[DFT-r2SCAN] Sc₅Pd₄Al, (101) surface slab, approximately 10 Å thick, {510} in cubic notation: N(E) within ~0.2 eV of E_F = 0.708 states/eV per atom